Simulation summary

According to r²SCAN on HSE06 geometries, vanadium (V, which isn't a vacancy) on B's site in BN in F-43m (charge +1, spin 1/2, about D2d symmetry, nucleus: B with 4 N at 1.55 to 1.56 Å, 5.13 Å from the atom with the most spin, mean of 8 alike) has a boron-11 quadrupole coupling constant (QCC) of -0.09 MHz and an atomic spin population (Voronoi partitioning) of 0.000 electrons.